DFT results

* initially bare α-MoO3(010), after replacing 1.5 O per nm² by S, 1.29 nm² surface cell: r2SCAN+rVV10 (remark: the slab may be too thin) number of broken back bonds in the cell 0
* GaN(10-10) whose top Ga and N atoms carry one OH and one H respectively, after adsorbing 1.0 HF per nm², 0.99 nm² surface cell: r2SCAN+rVV10 (remark: a rebuilt layer, which a real surface needn't reach) number of broken back bonds in the cell 6
* hydroxylated α-Al2O3(1-102), with 4.1 terminal OH and 4.1 bridging OH per nm², after adsorbing 4.9 HCl per nm², 1.22 nm² surface cell: r2SCAN+rVV10 (remark: the starting surface has a lower form) number of broken back bonds in the cell 0
* (10-10) face of beta-Si3N4, initially pristine, after hydrogen adsorption to a coverage of 13.6 atoms per nm², 1.32 nm² surface cell: r2SCAN+rVV10 (remark: a rebuilt layer, which a real surface needn't reach) number of broken back bonds in the cell 6
* H-saturated diamond(100)-(2×1) (one H per dimer atom) bearing 2.0 adsorbed HCl per nm², 1.01 nm² surface cell: r2SCAN+rVV10 (remark: a rebuilt layer, which a real surface needn't reach) number of broken back bonds in the cell 1